isolated Lu⁰–Re⁰ atom pair, lowest electronic state found, spin-unrestricted by scalar-relativistic r2SCAN (remark: spin-contaminated, so the true ground state's may differ) → difference between the numbers of majority- and minority-spin electrons at 0.5 Å 0.00, difference between the numbers of majority- and minority-spin electrons at 2 Å 2